Simulation summary

the reaction CHC(O)CC(CH)O* → CHC(O)CCO* + CH* on Ir(100) by rev-vdW-DF2 (remark: not checked against measurements) -> reaction energy with each species adsorbed separately -0.16 eV
a-HfO₂ with 6.7 OH/nm², reaction O-H* + Ta(NtBu)(NEt2)3 → O-Ta(NtBu)(NEt2)2* + HNEt2 (first ligand exchange), 1.19 nm² cell by HSE06-D3(BJ)//r2SCAN+rVV10 (remark: not checked against measurements; one patch of a glass that a learned potential made; other bonds change too) -> reaction energy from separated reactants to separated products -2.03 eV, reaction energy to the adsorbed product state, referenced to the separated reactants, before desorption -2.67 eV, E_des of the gaseous product 0.64 eV
H-covered Ge(110), reaction H* + H* → H2(g) (recombinative desorption) at two top atoms that face each other across a trough (Ge-H and Sn-H), 1.36 nm² cell by HSE06-D3(BJ)//r2SCAN+rVV10 (remark: not checked against measurements) -> reaction energy to the separated products 1.44 eV, energy of reaction to the adsorbed products (desorption not included) 1.36 eV, E_des of the gaseous product 0.08 eV
reaction Ru(dmpd)2* + O* → Ru(dmpd)* + CH3C(CH2)CHC(CH3)CH2O* on Ru(10-11), dmpd: 2,4-dimethylpentadienyl by optB88-vdW//rev-vdW-DF2 (remark: this method puts whole depositions too far uphill) -> reaction energy with each species adsorbed separately -2.50 eV
(CH₃)₂NNH₂(a) → CH₃N(CH₂)NH₂(a) + H(a) on the Ni(111) facet by r2SCAN+rVV10//rev-vdW-DF2 (remark: not checked against measurements) -> reaction energy with each species adsorbed separately -0.17 eV
reaction Si₃H₈(a) + Br(a) → SiH₃SiH₂SiH₂(a) + HBr(a) on Si-terminated (112) tetragonal MoSi₂ precovered to 6.5 Br per nm², 1.24 nm² cell by r2SCAN+rVV10//rev-vdW-DF2 (remark: not checked against measurements; the surface itself rearranges; the layer rearranges into a higher form than its reference, and a lower one may exist; the layer has a lower arrangement that the search missed) -> reaction energy with each species adsorbed separately 0.98 eV
otherwise clean GaAs(111)A 2×2 surface, reaction Cl* + H* → HCl(g) (recombinative desorption) at two bonded surface atoms (Ga-Cl and As-H), 1.66 nm² cell by r2SCAN+rVV10 (remark: not checked against measurements) -> reaction energy to the separated products 1.11 eV, energy of reaction to the adsorbed products (desorption not included) 0.85 eV, E_des of the gaseous product 0.26 eV
the reaction Ti(CH3)Cl2* → TiCl2* + CH3* on Si/Ti-terminated Ti5Si3(0001) by r2SCAN+rVV10//rev-vdW-DF2 (remark: this method puts whole depositions too far uphill; run without spin, with rev-vdW-DF2's change with spin added; the program warned about an electronic state) -> reaction energy with each species adsorbed separately -0.61 eV
low-cristobalite SiO₂(101) carrying 4.9 single (Q³) SiOH groups per 100 Å², reaction Zn-O-H* + TiCl4 → Zn-O-TiCl3* + HCl (next cycle's ligand exchange; following O-H* + ZnMe2 → O-ZnMe* + CH4 and then O-ZnMe* + H2O → O-Zn(OH)* + CH4; the grafted Zn is bonded to one O and one OH of the surface), 1.63 nm² cell by r2SCAN+rVV10 (remark: not checked against measurements) -> overall reaction energy at the most favourable site found (isolated reactants → isolated products) -0.64 eV
conversion of adsorbed Rh(CH₂CHCH₂) and adsorbed oxygen into adsorbed Rh(CH₂CHCH) and adsorbed OH on Rh(100) by optB88-vdW//rev-vdW-DF2 (remark: this method puts whole depositions too far uphill) -> reaction energy with each species adsorbed separately -0.11 eV
reaction HfCp2N* → HfCpN* + (Cp)* on Hf/N-terminated HfN(100) by RPBE//rev-vdW-DF2 (remark: this method puts whole depositions too far uphill; an adsorbate's ring lies on the surface, and has nearly left its metal) -> reaction energy with each species adsorbed separately -0.19 eV
bare (110) facet of InAs, etch step (*As)2(*AsF)InF → the surface without it + InF(g) (InF leaving; once the site has reacted with 1 F2), 1.57 nm² cell by r2SCAN+rVV10 (remark: not checked against measurements) -> reaction energy to the separated products 2.42 eV, desorption energy (E_des) of the gas-phase product 1.64 eV
the reaction Al(CH3)(Cp)* → Al(CH3)* + (Cp)* on Al/Cu-terminated η2-CuAl(001) (axes b < c < a) by r2SCAN+rVV10//rev-vdW-DF2 (remark: this method puts whole depositions too far uphill) -> reaction energy with each species adsorbed separately -0.29 eV
mono-H-terminated Ge(100)-(2×1) (one H bonded to each dimer atom), etch step (*Ge)2(*GeH)GeF + F(g) → (*Ge)(*GeH)GeF2 + *Ge• (F• breaking the Ge-Ge back bond), 1.28 nm² cell by RPBE//r2SCAN+rVV10 (remark: not checked against measurements; its electronic state is in doubt) -> lowest reaction energy found among the sites, separated reactants to product -2.99 eV
(0001) surface of β-Si₃N₄ terminated by OH (6.0 nm⁻²) and NH (6.0 nm⁻²), etch step (*N)2Si(OH)2 + H2O(g) → (*N)Si(OH)3 + *NH (H2O breaking the Si-N back bond; once the site has reacted with 1 H2O; the site also has a dative bond to *NH2), 1.50 nm² cell by RPBE//r2SCAN+rVV10 (remark: not checked against measurements; other bonds change too; the surface is metastable, as it has a lower form) -> product energy relative to the separated reactants at the best site found -1.88 eV
reaction Al(C2H5)2(EtCp)* → Al(C2H5)(EtCp)* + C2H5* on Al-terminated NiAl(100) by rev-vdW-DF2 (remark: this method puts whole depositions too far uphill; an adsorbate's ring lies on the surface, and has nearly left its metal) -> reaction energy with each species adsorbed separately -0.35 eV